Computed values

At the PBE level, the (11$\bar{2}$0) facet of rhombohedral ordered In$_{0.4}$Ga$_{0.6}$As (R3m, no. 160) (slab thickness = 6.2 Å) shows an ionization potential of 5.0 eV.

At the PBE0@PBE level, the (010) facet of orthorhombic Cd$_{2}$ZnSeTe$_{2}$ (Imm2, no. 44) (slab thickness = 4.4 Å) shows an ionization potential of 6.1 eV.

According to PBEsol, the (010) facet of orthorhombic ordered ZnS$_{0.5}$Se$_{0.5}$ (Pmc2$_{1}$, no. 26) (slab thickness = 6.8 Å) has an ionization potential of 5.8 eV.

At the PBE level, a 2D sheet of monoclinic GaNbS$_{2}$Se$_{2}$ (Pm, no. 6) (1 monolayer) (remark: doubtful) shows an ionization potential of 5.4 eV.